Al4GeO8 (C2/m)
functional: Boltzmann equation in r2SCAN
share of the lattice thermal conductivity that is tunnelling between modes at 300 K by the Boltzmann equation in r2SCAN: 1.81 %
ratio of the best direction's lattice thermal conductivity to the worst's at 300 K by the Boltzmann equation in r2SCAN: 2.54
lattice thermal conductivity in its worst direction at 300 K by the Boltzmann equation in r2SCAN: 16.24 W/(m K)
mean width of the phonons, as a share of their frequency, at 300 K by the Boltzmann equation in r2SCAN: 0.83 %
mean lattice thermal conductivity in r2SCAN at 300 K: 26.9 W/(m K)

NaPdF3 (P-1)
functional: Boltzmann equation in r2SCAN
share of the lattice thermal conductivity that is tunnelling between modes at 300 K by the Boltzmann equation in r2SCAN: 29.02 %
mean width of the phonons, as a share of their frequency, at 300 K by the Boltzmann equation in r2SCAN: 6.33 %

2H-AgGaO2 (P6_3/mmc)
functional: Boltzmann equation in r2SCAN
share of the lattice thermal conductivity that is tunnelling between modes at 300 K by the Boltzmann equation in r2SCAN: 0.88 %
ratio of the best direction's lattice thermal conductivity to the worst's at 300 K by the Boltzmann equation in r2SCAN: 1.39
lattice thermal conductivity in its worst direction at 300 K by the Boltzmann equation in r2SCAN: 20.38 W/(m K)
mean width of the phonons, as a share of their frequency, at 300 K by the Boltzmann equation in r2SCAN: 1.45 %
mean lattice thermal conductivity at 300 K by the Boltzmann equation in r2SCAN: 23.01 W/(m K)

InAl2As3 (Cc)
functional: Boltzmann equation in r2SCAN+rVV10
share of the lattice thermal conductivity that is tunnelling between modes at 300 K by the Boltzmann equation in r2SCAN: 0.48 %
ratio of the best direction's lattice thermal conductivity to the worst's at 300 K by the Boltzmann equation in r2SCAN: 1.17
lattice thermal conductivity in its worst direction at 300 K by the Boltzmann equation in r2SCAN: 18.62 W/(m K)
mean width of the phonons, as a share of their frequency, at 300 K by the Boltzmann equation in r2SCAN: 0.38 %
mean lattice thermal conductivity in r2SCAN with dispersion forces at 300 K: 20.1 W/(m K)

Ca6SiO8 (Fm-3m)
functional: Boltzmann equation in r2SCAN
share of the lattice thermal conductivity that is tunnelling between modes at 300 K by the Boltzmann equation in r2SCAN: 6.94 %
ratio of the best direction's lattice thermal conductivity to the worst's at 300 K by the Boltzmann equation in r2SCAN: 1.00
lattice thermal conductivity in its worst direction at 300 K by the Boltzmann equation in r2SCAN: 7.65 W/(m K)
mean width of the phonons, as a share of their frequency, at 300 K by the Boltzmann equation in r2SCAN: 2.24 %
mean lattice thermal conductivity at 300 K by the Boltzmann equation in r2SCAN: 7.65 W/(m K)
mean lattice thermal conductivity in r2SCAN at 300 K in grains of 20 nm: 3.19 W/(m K)

Sc2S3 (R-3)
functional: Boltzmann equation in r2SCAN+rVV10
share of the lattice thermal conductivity that is tunnelling between modes at 300 K by the Boltzmann equation in r2SCAN: 8.90 %
ratio of the best direction's lattice thermal conductivity to the worst's at 300 K by the Boltzmann equation in r2SCAN: 1.11
lattice thermal conductivity in its worst direction at 300 K by the Boltzmann equation in r2SCAN: 5.00 W/(m K)
mean width of the phonons, as a share of their frequency, at 300 K by the Boltzmann equation in r2SCAN: 1.55 %
mean lattice thermal conductivity in r2SCAN with dispersion forces at 300 K: 5.36 W/(m K)

Mg3TeSe2 (Cc)
functional: Boltzmann equation in r2SCAN
share of the lattice thermal conductivity that is tunnelling between modes at 300 K by the Boltzmann equation in r2SCAN: 1.03 %
ratio of the best direction's lattice thermal conductivity to the worst's at 300 K by the Boltzmann equation in r2SCAN: 1.19
lattice thermal conductivity in r2SCAN at 300 K in the worst direction: 9.50 W/(m K)
mean width of the phonons, as a share of their frequency, at 300 K by the Boltzmann equation in r2SCAN: 0.70 %
mean lattice thermal conductivity at 300 K by the Boltzmann equation in r2SCAN: 10.53 W/(m K)

MgCd2S3 (Imm2)
functional: Boltzmann equation in r2SCAN+rVV10
share of the lattice thermal conductivity that is tunnelling between modes at 300 K by the Boltzmann equation in r2SCAN: 1.20 %
ratio of the best direction's lattice thermal conductivity to the worst's at 300 K by the Boltzmann equation in r2SCAN: 1.59
lattice thermal conductivity in its worst direction at 300 K by the Boltzmann equation in r2SCAN: 6.56 W/(m K)
mean width of the phonons, as a share of their frequency, at 300 K by the Boltzmann equation in r2SCAN: 1.24 %
mean lattice thermal conductivity at 300 K by the Boltzmann equation in r2SCAN: 8.13 W/(m K)

CsAlSiO4 (Pna21)
functional: Boltzmann equation in r2SCAN
share of the lattice thermal conductivity that is tunnelling between modes at 300 K by the Boltzmann equation in r2SCAN: 28.88 %
ratio of the best direction's lattice thermal conductivity to the worst's at 300 K by the Boltzmann equation in r2SCAN: 2.52
lattice thermal conductivity in its worst direction at 300 K by the Boltzmann equation in r2SCAN: 0.98 W/(m K)
mean width of the phonons, as a share of their frequency, at 300 K by the Boltzmann equation in r2SCAN: 4.83 %
mean lattice thermal conductivity in r2SCAN at 300 K: 1.93 W/(m K)

orthorhombic InS
functional: Boltzmann equation in r2SCAN+rVV10
share of the lattice thermal conductivity that is tunnelling between modes at 300 K by the Boltzmann equation in r2SCAN: 1.71 %
ratio of the lattice thermal conductivity in r2SCAN with dispersion forces at 300 K in the best direction to that in the worst: 2.35
lattice thermal conductivity in r2SCAN with dispersion forces at 300 K in the worst direction: 3.38 W/(m K)
mean width of the phonons, as a share of their frequency, in r2SCAN with dispersion forces at 300 K: 1.9 %
mean lattice thermal conductivity at 300 K by the Boltzmann equation in r2SCAN: 5.66 W/(m K)

stannite Cu2ZnSiTe4 (I-42m)
functional: Boltzmann equation in r2SCAN
share of the lattice thermal conductivity that is tunnelling between modes at 300 K by the Boltzmann equation in r2SCAN: 1.00 %
ratio of the best direction's lattice thermal conductivity to the worst's at 300 K by the Boltzmann equation in r2SCAN: 1.27
lattice thermal conductivity in its worst direction at 300 K by the Boltzmann equation in r2SCAN: 7.32 W/(m K)
mean width of the phonons, as a share of their frequency, at 300 K by the Boltzmann equation in r2SCAN: 1.00 %
mean lattice thermal conductivity in r2SCAN at 300 K: 8.63 W/(m K)

BaGa12O19 (P6_3mc)
functional: Boltzmann equation in r2SCAN
share of the lattice thermal conductivity that is tunnelling between modes at 300 K by the Boltzmann equation in r2SCAN: 19.23 %
mean width of the phonons, as a share of their frequency, at 300 K by the Boltzmann equation in r2SCAN: 2.25 %